First-principles data

compound & system & theory & remark & E$_B$(Hf 4f7/2) − E$_B$(substrate Hf 4f7/2) [eV] \\
\hline
pristine monoclinic HfO$_2$($\bar{1}$11) & surface Hf atom (bonded to 6 O, and to Si of the adsorbate; 1.1 Å below the adsorbate-free surface's top heavy atom) beside the adsorbed product of the step SiCl3* → SiCl2* + Cl* (earlier: Si2Cl6 dissociates at its bond to SiCl3; SiCl3 = trichlorosilyl), adsorption density 0.76 nm⁻² & HSE06 ΔSCF on r2SCAN+rVV10 geometries & its lab check passed, but had no case like this; the product may have lower forms; less sure for a transition metal in a compound & 0.01 \\